{"compound": "amorphous SiO2 with 4.1 OH per nm²", "system": "C atom (in a molecule with no bond to the surface; bonded to 2 H and 2 C; one of 2 alike) of intact adsorbed BuNH2, coverage 0.69 per nm²", "method": "r2SCAN on r2SCAN+rVV10 geometries", "remark": "one small patch, and a learned potential made the glass; the surface is metastable, as it has a lower form", "ground-state partial charge on C from Bader analysis [e]": 0.02, "atoms-in-molecules (AIM) charge on C with the core vacancy present and its charge counted [e]": -1.05, "extra electrons in the adsorbate's Bader volumes with the core hole relative to the ground state (overestimate of charge transfer)": 0.07, "spread of the C 1s initial-state shifts across like atoms (highest minus lowest) [eV]": 0.22}